DFT results

Task: estimate the r2SCAN+rVV10 result for PaPb2Cs3Se6 (space group C2/m).
Answer: 5p orbital population per Cs atom (occupied states) 6.0, mean energy of the filled cesium 5p states measured from the valence band edge -8.41 eV, 6s orbital population per Pb atom (occupied states) 1.9, mean energy of the filled lead 6s states measured from the valence band edge -6.67 eV, 6p orbital population per Pb atom (occupied states) 1.6 and 6d orbital population per Pa atom (occupied states) 2.7

Task: estimate the r²SCAN result for Sc3Cu3Zn8 (space group Immm).
Answer: 3d orbital population per Sc atom (occupied states) 2.2, Sc 3d-band center vs. E_F (occupied states) -1.75 eV, 3d orbital population per Cu atom (occupied states) 9.8, Cu 3d-band center vs. E_F (occupied states) -3.21 eV, 3d orbital population per Zn atom (occupied states) 10 and Zn 3d-band center vs. E_F (occupied states) -7.54 eV

Task: estimate the r²SCAN result for Ga2RhNiCo2Mn2 (space group P-4m2).
Answer: 4d orbital population per Rh atom (occupied states) 8.4, Rh 4d-band center vs. E_F (occupied states) -2.88 eV, 4s orbital population per Ga atom (occupied states) 1.2, Ga 4s-band center vs. E_F (occupied states) -7.49 eV, 4p orbital population per Ga atom (occupied states) 2.7 and Ga 4p-band center vs. E_F (occupied states) -3.75 eV

Q: What does r²SCAN give for GaPd6Sc2 (space group R-3m)?
A: The 4p orbital population per Ga atom (occupied states) is 2.3 and the Ga 4p-band center vs. E_F (occupied states) is -3.66 eV.